Crystal & Functional & Depth of the valence band maximum below the vacuum level [eV] & Vacuum level relative to the conduction band minimum [eV] \\
\hline
diamond (111) terminated with 2/3 F and 1/3 H under −2% strain & r2SCAN & 6.55 & 2.16 \\